Simulation summary

Calculations on a sheet of PdPtSe2S2 (+2.25% uniaxial strain along a shortest lattice vector) with PET-OMAD-S+D3(BJ) (machine-learned potential) yield a lowest Γ-point phonon frequency excluding acoustic modes (imaginary reported as negative) of 95.19 1/cm. With MACE-MPA-0 (machine-learned potential), we obtain for tetragonal WSi2 (I4/mmm) (-0.8% biaxial strain in the (001) plane) a lowest Γ-point phonon frequency excluding acoustic modes (imaginary reported as negative) of 252.4 1/cm. Calculations on fct FePt with GGA-PBEsol yield a lowest Γ-point phonon frequency excluding acoustic modes (imaginary reported as negative) of 166.6 1/cm. Calculations on 1T-TiSe2 with vdW-DF-C09 yield a lowest Γ-point phonon frequency excluding acoustic modes (imaginary reported as negative) of 142.4 1/cm.